Calculated properties

compound  space group  functional  result
CeCoGe  P4/nmm  DFT (r2SCAN)  saturation magnetization 0.04 T; absolute DOS spin polarization at E$_F$ 43 %
cubic Ba$_2$NiO$_6$Rh  Fm$\bar{3}$m  r²SCAN+U  saturation magnetization 0.45 T